Computed values

Ag2ZnSnTeS3 (Cm) by r²SCAN+rVV10 => nearest-neighbour Zn–S distance 2.33 Å, nearest-neighbour Sn–S distance 2.42 Å, nearest-neighbour Ag–S distance 2.53 Å, nearest-neighbour Zn–Te distance 2.65 Å
V4Mn3GdO12 (R-3) by r²SCAN+U => nearest-neighbour V–O distance 1.96 Å, nearest-neighbour Mn–O distance 1.97 Å, nearest-neighbour Gd–O distance 2.59 Å
AlPdLiF6 (P-31c) by DFT (r2SCAN) => nearest-neighbour Al–F distance 1.81 Å, nearest-neighbour Li–F distance 1.98 Å, nearest-neighbour Pd–F distance 2.19 Å
RbFe2Se3 (Cmcm) by r²SCAN+rVV10 => nearest-neighbour Fe–Se distance 2.34 Å, nearest-neighbour Rb–Se distance 3.57 Å
CoYBa2O5 (P21/c) by r²SCAN+U => nearest-neighbour Co–O distance 1.82 Å, nearest-neighbour Y–O distance 2.18 Å, nearest-neighbour Ba–O distance 2.65 Å
beta-plumbous oxide by r²SCAN+rVV10 => nearest-neighbour Pb–O distance 2.23 Å
ordered Sb2Se1.5S1.5 (Pmc21) by r²SCAN+rVV10 => nearest-neighbour Sb–S distance 2.53 Å, nearest-neighbour Sb–Se distance 2.60 Å
SrTi(BO3)2 (R-3) by DFT (r2SCAN) => nearest-neighbour B–O distance 1.37 Å, nearest-neighbour Ti–O distance 1.96 Å, nearest-neighbour Sr–O distance 2.56 Å
VNa3O3S (R3c) by DFT (r2SCAN) => nearest-neighbour V–O distance 1.69 Å, nearest-neighbour V–S distance 2.23 Å, nearest-neighbour Na–O distance 2.35 Å
Mn3K2Cl8 (C2/m) by r²SCAN+U+rVV10 => nearest-neighbour Mn–Cl distance 2.50 Å, nearest-neighbour K–Cl distance 3.03 Å
Sr3GeO5 (I4cm) by DFT (r2SCAN) => nearest-neighbour Ge–O distance 1.75 Å, nearest-neighbour Sr–O distance 2.44 Å
SnBe2SiAs4 (I-4) by DFT (r2SCAN) => nearest-neighbour Be–As distance 2.26 Å, nearest-neighbour Si–As distance 2.38 Å, nearest-neighbour Sn–As distance 2.59 Å
ULiN2 (I41/amd) by DFT (r2SCAN) => nearest-neighbour Li–N distance 2.24 Å, nearest-neighbour U–N distance 2.24 Å
SbSe2 (C2/m) by r²SCAN+rVV10 => Se–Se nearest-neighbor distance 2.37 Å, nearest-neighbour Sb–Se distance 2.60 Å
YScO3 (yttrium orthoscandate) (P63cm) by DFT (r2SCAN) => nearest-neighbour Sc–O distance 2.03 Å, nearest-neighbour Y–O distance 2.29 Å
V3Ca5O13 (P63/m) by DFT (r2SCAN) => nearest-neighbour V–O distance 1.70 Å, nearest-neighbour Ca–O distance 2.32 Å
PbBi4Te7 (P-3m1) by r²SCAN+rVV10 => nearest-neighbour Bi–Te distance 3.06 Å, nearest-neighbour Pb–Te distance 3.22 Å
Tb2BaO4 (Pnma) by DFT (r2SCAN) => nearest-neighbour Tb–O distance 2.26 Å, nearest-neighbour Ba–O distance 2.72 Å
Cr2PbK2O8 (R-3m) by DFT (r2SCAN) => nearest-neighbour Cr–O distance 1.62 Å, nearest-neighbour Pb–O distance 2.59 Å, nearest-neighbour K–O distance 2.61 Å
Sr2Cu(OH)6 (strontium hexahydroxocuprate(II)) (P21/c) by DFT (r2SCAN) => nearest-neighbour O–H distance 0.97 Å, nearest-neighbour Cu–O distance 1.96 Å, nearest-neighbour Sr–O distance 2.50 Å
In4HgP4S (R3m) by r²SCAN+rVV10 => nearest-neighbour Hg–P distance 2.46 Å, nearest-neighbour In–S distance 2.48 Å, nearest-neighbour In–P distance 2.54 Å
Sr3MgCoO6 (C2/c) by r²SCAN+U => nearest-neighbour Co–O distance 1.90 Å, nearest-neighbour Mg–O distance 2.12 Å, nearest-neighbour Sr–O distance 2.50 Å
W2InRbO8 (P-3m1) by DFT (r2SCAN) => nearest-neighbour W–O distance 1.74 Å, nearest-neighbour In–O distance 2.13 Å, nearest-neighbour Rb–O distance 3.02 Å
PbGaO4B (Pnma) by DFT (r2SCAN) => nearest-neighbour B–O distance 1.38 Å, nearest-neighbour Ga–O distance 1.89 Å, nearest-neighbour Pb–O distance 2.34 Å
HoNa3Cl6 (P21/c) by r²SCAN+rVV10 => nearest-neighbour Ho–Cl distance 2.60 Å, nearest-neighbour Na–Cl distance 2.69 Å
Cu3Ba2F12 (P-1) by DFT (r2SCAN) => nearest-neighbour Cu–F distance 1.86 Å, nearest-neighbour Ba–F distance 2.70 Å
GaInAg2Te4 (I-42m) by r²SCAN+rVV10 => nearest-neighbour Ga–Te distance 2.64 Å, nearest-neighbour Ag–Te distance 2.75 Å, nearest-neighbour In–Te distance 2.82 Å
NH4ZnBP2O8 (P-1) by DFT (r2SCAN) => nearest-neighbour N–H distance 1.02 Å, nearest-neighbour B–O distance 1.46 Å, nearest-neighbour P–O distance 1.51 Å, nearest-neighbour Zn–O distance 1.93 Å
ReLi5N4 (Pmmn) by DFT (r2SCAN) => nearest-neighbour Re–N distance 1.81 Å, nearest-neighbour Li–N distance 2.04 Å
KSbO3-type Ru3Bi3O11 by DFT (r2SCAN) => nearest-neighbour Ru–O distance 1.96 Å, nearest-neighbour Bi–O distance 2.24 Å
Sr3ScRhO6 (R-3c) by DFT (r2SCAN) => nearest-neighbour Rh–O distance 2.06 Å, nearest-neighbour Sc–O distance 2.15 Å, nearest-neighbour Sr–O distance 2.47 Å
ScSbTe3 (Pnma) by r²SCAN+rVV10 => nearest-neighbour Sc–Te distance 2.84 Å, nearest-neighbour Sb–Te distance 2.88 Å